DFT results

With RPBE ΔSCF on r²SCAN+rVV10 geometries, we obtain for a surface Mo atom (bonded to 2 O and 10 Mo, and to O of the adsorbate; 1.1 Å below the adsorbate-free surface's top heavy atom) beside reacted W(CO)6 (split into C5O5W (on Mo and O) and CO (on Mo)) on p(2×1)-O/Mo(110) (0.5 ML, threefold hollow) (coverage 0.89 per nm²) (remark: its lab check passed, but had no case like this; other products may be lower) a Mo 3d5/2 binding energy (referenced to the Fermi level, calibrated to one measured line) of 228.24 eV and a Mo 3d5/2 core-level shift with respect to the substrate line of 0.34 eV.